Calculated properties

Calculations on SiF4 adsorbed on hydroxylated β-Ga2O3(010), with 5.8 terminal OH and 5.8 bridging OH per nm² (coverage 0.73 per nm², intact) with HSE06-D3//r2SCAN+rVV10 (remark: not checked against measurements; a bond of the surface opens) yield an adsorption energy (negative if bound) of -1.92 eV.